Simulation summary

With HSE06, we obtain for a C substitutional on O in wurtzite ZnO (P63mc) (with the pure elements as reservoirs) (remark: not checked against measurements) a formation energy with Fermi level in mid gap of 7.44 eV, a most stable charge with Fermi level in mid gap of 3 e, a formation energy with Fermi level at valence band top (charge +4) of 2.87 eV, a formation energy with Fermi level at valence band top (charge +3) of 3.63 eV, a formation energy with Fermi level at valence band top (charge 0) of 7.88 eV and a formation energy with Fermi level at valence band top (charge -1) of 10.08 eV.
Calculations on a P substitutional on Al in Al7BN8 (Cm) (an ordered alloy, on the 4b site with 4 N neighbours at a mean 1.88 Å, with the pure elements as reservoirs) with rev-vdW-DF2 with HSE06 band edges (remark: a lower state may be missing; not checked against measurements) yield a formation energy with Fermi level in mid gap of 2.18 eV and a most stable charge with Fermi level in mid gap of 2 e.
With r2SCAN with HSE06 band edges, we obtain for a Pd interstitial defect in anatase (TiO2) (with the pure elements as reservoirs) (remark: a lower state may be missing; not checked against measurements) a formation energy with Fermi level in mid gap of 0.51 eV and a most stable charge with Fermi level in mid gap of 2 e.
With r2SCAN with HSE06 band edges, we obtain for a Pt interstitial defect in 3C-SiC (F-43m) (with the pure elements as reservoirs) (remark: a lower state may be missing; not checked against measurements) a formation energy with Fermi level in mid gap of 8.47 eV and a most stable charge with Fermi level in mid gap of 1 e.
Calculations on a Br substitutional on N in 2H-AlN (with the pure elements as reservoirs) with r2SCAN with HSE06 band edges (remark: not converged with the cell's size; not checked against measurements) yield a formation energy with Fermi level in mid gap of 5.32 eV and a most stable charge with Fermi level in mid gap of 2 e.
With HSE06, we obtain for substitutional Be in C (Fd-3m) (with the pure elements as reservoirs) (remark: not checked against measurements) a formation energy with Fermi level in mid gap of 3.70 eV, a most stable charge with Fermi level in mid gap of -2 e, a formation energy with Fermi level at valence band top (charge +1) of 5.47 eV, a formation energy with Fermi level at valence band top (charge 0) of 5.91 eV, a formation energy with Fermi level at valence band top (charge -1) of 6.85 eV and a formation energy with Fermi level at valence band top (charge -2) of 9.00 eV.
With rev-vdW-DF2 with HSE06 band edges, we obtain for W on B's site in cubic BAs (F-43m) (with the pure elements as reservoirs) (remark: not checked against measurements) a formation energy with Fermi level in mid gap of 5.28 eV and a most stable charge with Fermi level in mid gap of 0.00 e.
With HSE06, we obtain for a N interstitial defect in diamond cubic Si (Fd-3m) (with the pure elements as reservoirs) (remark: a lower state may be missing; not checked against measurements) a formation energy with Fermi level in mid gap of 1.57 eV, a most stable charge with Fermi level in mid gap of 0.00 e, a formation energy with Fermi level at valence band top (charge +1) of 1.07 eV, a formation energy with Fermi level at valence band top (charge 0) of 1.57 eV and a formation energy with Fermi level at valence band top (charge -1) of 2.42 eV.
With HSE06, we obtain for Pd on Ge's site in zinc-blende GeSi (F-43m) (with the pure elements as reservoirs) (remark: a hybrid suits this metal reservoir poorly; not checked against measurements) a formation energy with Fermi level in mid gap of 0.99 eV, a most stable charge with Fermi level in mid gap of 0.00 e, a formation energy with Fermi level at valence band top (charge 0) of 0.99 eV, a formation energy with Fermi level at valence band top (charge -1) of 1.65 eV and a formation energy with Fermi level at valence band top (charge -2) of 2.65 eV.
With r2SCAN+rVV10 with HSE06 band edges, we obtain for a Nb substitutional on W in 2H-WSe2 (P63/mmc) (with the pure elements as reservoirs) (remark: not checked against measurements) a formation energy with Fermi level in mid gap of -1.59 eV and a most stable charge with Fermi level in mid gap of -1 e.
With r2SCAN+rVV10 with HSE06 band edges, we obtain for a Cl interstitial defect in rhombohedral MoS2 (with the pure elements as reservoirs) (remark: a lower state may be missing; not converged with the cell's size; not checked against measurements) a formation energy with Fermi level in mid gap of 2.93 eV and a most stable charge with Fermi level in mid gap of 1 e.
Calculations on a W interstitial defect in Pb2ZrTiO6 (R3m) (with the pure elements as reservoirs) with HSE06 (remark: a lower state may be missing; an unsure finite-size correction; a hybrid suits this metal reservoir poorly; not checked against measurements) yield a formation energy with Fermi level in mid gap of 1.86 eV, a most stable charge with Fermi level in mid gap of 6 e and a formation energy with Fermi level at valence band top (charge +6) of -9.92 eV.
Calculations on a Sn substitutional on Sr in cubic perovskite SrTiO3 (with the pure elements as reservoirs) with r2SCAN with HSE06 band edges (remark: not checked against measurements) yield a formation energy with Fermi level in mid gap of 4.38 eV and a most stable charge with Fermi level in mid gap of 2 e.
Calculations on interstitial C in 2H-MoSe2 (P63/mmc) (with the pure elements as reservoirs) with rev-vdW-DF2 with HSE06 band edges (remark: a lower state may be missing; not checked against measurements) yield a formation energy with Fermi level in mid gap of 3.37 eV and a most stable charge with Fermi level in mid gap of 0.00 e.
Calculations on a Ge substitutional on Cd in wurtzite CdSe (P63mc) (with the pure elements as reservoirs) with r2SCAN+rVV10 with HSE06 band edges (remark: not checked against measurements) yield a formation energy with Fermi level in mid gap of 1.55 eV and a most stable charge with Fermi level in mid gap of 2 e.
With HSE06, we obtain for a F substitutional on Se in Ge4Se3S (P-1) (an ordered alloy, on the 2i site with 3 Ge neighbours at a mean 2.57 Å, with the pure elements as reservoirs) (remark: not checked against measurements) a formation energy with Fermi level in mid gap of -1.52 eV, a most stable charge with Fermi level in mid gap of 1 e, a formation energy with Fermi level at valence band top (charge +1) of -2.26 eV and a formation energy with Fermi level at valence band top (charge -1) of -0.36 eV.
Calculations on interstitial O in ScAl7N8 (Cm) (an ordered alloy, with the pure elements as reservoirs) with r2SCAN with HSE06 band edges (remark: a lower state may be missing; not checked against measurements) yield a formation energy with Fermi level in mid gap of 0.39 eV and a most stable charge with Fermi level in mid gap of 0.00 e.
With rev-vdW-DF2 with HSE06 band edges, we obtain for a Ce substitutional on W in 2H-WS2 (with the pure elements as reservoirs) (remark: not checked against measurements) a formation energy with Fermi level in mid gap of 0.51 eV and a most stable charge with Fermi level in mid gap of -1 e.
Calculations on Zn on Zr's site in HfZrO4 (P-1) (an ordered alloy, with the pure elements as reservoirs) with r2SCAN with HSE06 band edges (remark: not checked against measurements) yield a formation energy with Fermi level in mid gap of 7.66 eV and a most stable charge with Fermi level in mid gap of -2 e.
Calculations on a Si substitutional on O in rutile SnO2 (P42/mnm) (with the pure elements as reservoirs) with rev-vdW-DF2 with HSE06 band edges (remark: an unsure finite-size correction; not checked against measurements) yield a formation energy with Fermi level in mid gap of 0.27 eV and a most stable charge with Fermi level in mid gap of 4 e.
With rev-vdW-DF2 with HSE06 band edges, we obtain for Cr on Al's site in zinc-blende AlAs (F-43m) (with the pure elements as reservoirs) (remark: not checked against measurements) a formation energy with Fermi level in mid gap of 2.23 eV and a most stable charge with Fermi level in mid gap of 0.00 e.
With r2SCAN with HSE06 band edges, we obtain for Al on Ge's site in diamond-cubic Ge (Fd-3m) (with the pure elements as reservoirs) (remark: an unsure finite-size correction; not checked against measurements) a formation energy with Fermi level in mid gap of -0.06 eV and a most stable charge with Fermi level in mid gap of -1 e.
With r2SCAN with HSE06 band edges, we obtain for a Ni substitutional on Ga in monoclinic Ga2O3 (on the 4i site with 6 O neighbours at a mean 2.00 Å, with the pure elements as reservoirs) (remark: not checked against measurements) a formation energy with Fermi level in mid gap of 3.03 eV and a most stable charge with Fermi level in mid gap of 0.00 e.
Calculations on B on Ge's site in alpha-quartz GeO2 (P3121) (with the pure elements as reservoirs) with HSE06 (remark: not checked against measurements) yield a formation energy with Fermi level in mid gap of 0.12 eV, a most stable charge with Fermi level in mid gap of -1 e, a formation energy with Fermi level at valence band top (charge +1) of 0.11 eV, a formation energy with Fermi level at valence band top (charge 0) of 0.91 eV and a formation energy with Fermi level at valence band top (charge -1) of 3.04 eV.
Calculations on a B interstitial defect in cubic Sc2O3 (Ia-3) (with the pure elements as reservoirs) with HSE06 (remark: a lower state may be missing; not checked against measurements) yield a formation energy with Fermi level in mid gap of -0.45 eV, a most stable charge with Fermi level in mid gap of 3 e, a formation energy with Fermi level at valence band top (charge +3) of -9.02 eV, a formation energy with Fermi level at valence band top (charge +1) of -0.37 eV, a formation energy with Fermi level at valence band top (charge 0) of 4.25 eV and a formation energy with Fermi level at valence band top (charge -1) of 9.01 eV.
With HSE06, we obtain for a Sn substitutional on Se in gamma-InSe (on the 3a site with 3 In neighbours at a mean 2.65 Å, with the pure elements as reservoirs) (remark: not checked against measurements) a formation energy with Fermi level in mid gap of 3.04 eV, a most stable charge with Fermi level in mid gap of 0.00 e, a formation energy with Fermi level at valence band top (charge 0) of 3.04 eV, a formation energy with Fermi level at valence band top (charge -1) of 3.78 eV and a formation energy with Fermi level at valence band top (charge -2) of 4.91 eV.
Calculations on Ga on Si's site in Si2CN4 (Aea2) (with the pure elements as reservoirs) with r2SCAN with HSE06 band edges (remark: not checked against measurements) yield a formation energy with Fermi level in mid gap of 1.98 eV and a most stable charge with Fermi level in mid gap of -1 e.
Calculations on a N interstitial defect in tetragonal BaTiO3 (P4mm) (with the pure elements as reservoirs) with rev-vdW-DF2 with HSE06 band edges (remark: the perfect host is probably unstable at 0 K; a lower state may be missing; not checked against measurements) yield a formation energy with Fermi level in mid gap of 4.28 eV and a most stable charge with Fermi level in mid gap of 2 e.
With rev-vdW-DF2 with HSE06 band edges, we obtain for an Au interstitial defect in GeSi3 (P-4m2) (an ordered alloy, with the pure elements as reservoirs) (remark: a lower state may be missing; not checked against measurements) a formation energy with Fermi level in mid gap of 2.68 eV and a most stable charge with Fermi level in mid gap of 1 e.
Calculations on an Au substitutional on In in ZnInGaO4 (R3m) (with the pure elements as reservoirs) with r2SCAN with HSE06 band edges (remark: not checked against measurements) yield a formation energy with Fermi level in mid gap of 5.17 eV and a most stable charge with Fermi level in mid gap of 1 e.
Calculations on interstitial Mg in alpha-SnO (P4/nmm) (with the pure elements as reservoirs) with r2SCAN+rVV10 with HSE06 band edges (remark: an unsure finite-size correction; a lower state may be missing; not checked against measurements) yield a formation energy with Fermi level in mid gap of 0.86 eV and a most stable charge with Fermi level in mid gap of 2 e.
With rev-vdW-DF2 with HSE06 band edges, we obtain for a Co interstitial defect in Ta3N5 (Cmcm) (with the pure elements as reservoirs) (remark: a lower state may be missing; not checked against measurements) a formation energy with Fermi level in mid gap of 0.54 eV and a most stable charge with Fermi level in mid gap of 1 e.